Compound & System & Functional & Result \\
\hline
first transition state in the aqueous oxidation of the Ge-Ge bond of Ge(OH)F2-GeH3 (a cluster model of germanium) by HO2⁻ & 3 further explicit waters, etchant at 1 mol/L, multistep oxidation; at this point: Ge-O forms and Ge-Ge breaks & B3LYP-D4/C-PCM & length of the Ge–Ge bond to the leaving group 2.450 Å; imaginary frequency (absolute value) 48 cm⁻¹ \\
Ge(GeH$_3$)$_3$-GeH$_3$ (Ge cluster model), second transition state of Ge-Ge bond cleavage by NH$_2$O⁻ in aqueous solution & 3 further explicit waters, etchant at 1 mol/L, direct path with no adduct; at this point: H transfer & B3LYP-D4/C-PCM & length of the Ge–Ge bond to the leaving group 4.524 Å; imaginary frequency (absolute value) 1277 cm⁻¹ \\
second intermediate in the aqueous cleavage of the Ge-Ge bond of Ge(OGeH3)2(GeH3)-GeH3 (a cluster model of germanium under its native oxide) by HF & 3 further explicit waters, etchant at 1 mol/L, associative path; at this point: with the bond broken and a new group on the center & B3LYP-D4/C-PCM & length of the Ge–Ge bond to the leaving group 4.561 Å; germanium–fluorine distance in the new bond 1.801 Å; angle between the newly bound group and the leaving group at the reaction center 150 deg \\
intermediate in the aqueous oxidation of the Ge-Ge bond of Ge(OH)2F-GeH3 (a cluster model of germanium) by HO2⁻ & 3 further explicit waters, etchant at 1 mol/L, multistep oxidation; at this point: adduct & B3LYP-D4/C-PCM & length of the Ge–Ge bond to the leaving group 2.440 Å \\
first transition state in the aqueous cleavage of the Ge-Ge bond of Ge(GeH3)(OH)2-GeH3 (a cluster model of germanium) by OH⁻ & 1 further explicit water, etchant at 1 mol/L, associative path; at this point: Ge-O forms and H transfer & B3LYP-D4/C-PCM & length of the Ge–Ge bond to the leaving group 2.443 Å; imaginary frequency (absolute value) 496 cm⁻¹; Ge···O distance for the bond being formed 2.843 Å; attack angle relative to the bond to the leaving group 77 deg \\
first intermediate in the aqueous cleavage of the Ge-Ge bond of Ge(OH)2-Ge on an edge of a ten-atom cage cut from germanium and capped with H, as on a (100) face (a cluster model of germanium) by HF2⁻ & 3 further explicit waters, etchant at 1 mol/L, associative path; at this point: adduct & B3LYP-D4/C-PCM & length of the Ge–Ge bond to the leaving group 2.447 Å; germanium–fluorine distance in the new bond 1.917 Å; angle between the newly bound group and the leaving group at the reaction center 96 deg \\
the second intermediate in the aqueous cleavage of the Ge-Ge bond of Ge(GeH3)(OH)F-GeH3 (a cluster model of germanium) by HF & 3 further explicit waters, etchant at 1 mol/L, associative path; at this point: with the bond broken and a new group on the center & B3LYP-D4/C-PCM & length of the Ge–Ge bond to the leaving group 4.299 Å \\
second transition state in the aqueous cleavage of the Ge-Ge bond of Ge(OH)2-Ge on an edge of a ten-atom cage cut from germanium and capped with H, as on a (100) face (a cluster model of germanium) by F⁻ & 3 further explicit waters, etchant at 1 mol/L, associative path; at this point: Ge-Ge breaks & B3LYP-D4/C-PCM & length of the Ge–Ge bond to the leaving group 3.628 Å; imaginary frequency (absolute value) 34 cm⁻¹ \\
first intermediate in the aqueous cleavage of the Ge-Ge bond of Ge(OH)2F-GeH3 (a cluster model of germanium) by HF & 3 further explicit waters, etchant at 1 mol/L, associative path; at this point: adduct & B3LYP-D4/C-PCM & length of the Ge–Ge bond to the leaving group 2.441 Å \\
second transition state in the aqueous cleavage of the Ge-Ge bond of GeH(OH)2-GeH3 (a cluster model of germanium) by HF with H3O⁺ & 3 further explicit waters, etchant at 1 mol/L, its parts already together, associative path; at this point: Ge-Ge breaks & B3LYP-D4/C-PCM & length of the Ge–Ge bond to the leaving group 3.499 Å; imaginary frequency (absolute value) 70 cm⁻¹ \\
third transition state in the aqueous cleavage of the Ge-Ge bond of GeH2(OH)-GeH3 (a cluster model of germanium) by F⁻ with NH4⁺ & 3 further explicit waters, etchant at 1 mol/L, its parts already together, associative path; at this point: H transfer & B3LYP-D4/C-PCM & length of the Ge–Ge bond to the leaving group 4.209 Å; imaginary frequency (absolute value) 1397 cm⁻¹ \\
third transition state in the aqueous cleavage of the Ge-Ge bond of Ge(OH)2F-GeH3 (a cluster model of germanium) by water & 3 further explicit waters, in pure water, associative path; at this point: H transfer & B3LYP-D4/C-PCM & length of the Ge–Ge bond to the leaving group 4.367 Å; imaginary frequency (absolute value) 440 cm⁻¹ \\
intermediate in the aqueous cleavage of the Ge-Ge bond of GeH3-GeH3 (a cluster model of germanium) by OH⁻ with N(CH3)4⁺ & 3 further explicit waters, etchant at 1 mol/L, its parts already together, direct path with no adduct; at this point: with the bond broken and a new group on the center & B3LYP-D4/C-PCM & length of the Ge–Ge bond to the leaving group 4.385 Å; germanium–oxygen distance in the new bond 1.829 Å; angle between the newly bound group and the leaving group at the reaction center 45 deg \\
third transition state in the aqueous cleavage of the Ge-Ge bond of Ge(GeH3)(OH)2-GeH3 (a cluster model of germanium) by HF2⁻ & 3 further explicit waters, etchant at 1 mol/L, associative path; at this point: H transfer & B3LYP-D4/C-PCM & length of the Ge–Ge bond to the leaving group 4.589 Å; imaginary frequency (absolute value) 938 cm⁻¹ \\
first intermediate in the aqueous cleavage of the Ge-Ge bond of Ge(OH)2F-GeH3 (a cluster model of germanium) by HF2⁻ & 3 further explicit waters, etchant at 1 mol/L, associative path; at this point: adduct & B3LYP-D4/C-PCM & length of the Ge–Ge bond to the leaving group 2.438 Å \\